{"compound": "LiScPdSn (110)", "space_group": "F-43m, no. 216", "system": "6.8 Å film", "method": "HSE06", "computed band gap [eV]": 0.00}
{"compound": "Cd4MnSe4Te", "space_group": "I-4", "system": "neutral Se vacancy, 30-atom cell, from the pure elements", "method": "SevenNet-0+D3(BJ) (machine-learned potential)", "formation energy [eV]": 2.79}
{"compound": "NiCu11Sn4", "space_group": "Pmm2, no. 25", "system": "neutral carbon at an interstitial site (C_{i}), 32-atom cell", "method": "HSE06", "density of states within about 0.4 eV of the Fermi level [states/eV per atom]": 0.203}
{"compound": "Ru3PtPd2Si3", "space_group": "Pm, no. 6", "system": "lead on the platinum site (Pb_{Pt}), 1 in 4", "method": "r²SCAN", "substitution energy [eV]": 3.55}